Calculated properties

Formula & Symmetry & Case & Method & Remark & ²⁹Si A-tensor principal component of least magnitude [MHz] & ²⁹Si principal hyperfine coupling constant (intermediate in magnitude) [MHz] & Largest-magnitude principal value of the ²⁹Si hyperfine tensor [MHz] \\
\hline
alpha-quartz SiO$_{2}$ & - & pair made of As incorporated on the Si sublattice and an O interstitial, charge 0, spin 1/2, about C1 symmetry, nucleus: Si with 4 O at 1.61 Å, 3.25 Å from the atom with the most spin & hybrid DFT (HSE06) & the isotropic part lacks core polarization & 0.58 & 0.60 & -0.65 \\
diamond cubic Si & Fd-3m & interstitial Rh, charge 0, spin 1/2, about C2v symmetry, nucleus: Si with 4 Si at 2.35 to 2.36 Å, 4.53 Å from the atom with the most spin, mean of 4 alike & hybrid DFT (HSE06) & sensitive to the k-mesh; the isotropic part lacks core polarization & -12.6 & -13.2 & -19.3 \\
4H-SiC & P6$_{3}$mc & Mn incorporated on the Si sublattice, 4H polytype, charge +1, spin 1, on the hexagonal site of Si, about C3v symmetry, nucleus: Si with 4 C at 1.87 to 1.90 Å, 3.11 Å from the atom with the most spin, mean of 3 alike & hybrid DFT (HSE06) & may be spin-contaminated; the isotropic part lacks core polarization & -9.39 & -9.82 & -12.6 \\
β-Si$_{3}$N$_{4}$ & - & C incorporated on the Si sublattice, charge -3, spin 1/2, about C1 symmetry, nucleus: Si with 4 N at 1.72 to 1.77 Å, 2.92 Å from the atom with the most spin & hybrid DFT (HSE06) & this charge is never the stable one; the isotropic part lacks core polarization & -21.6 & -22.3 & -29.0 \\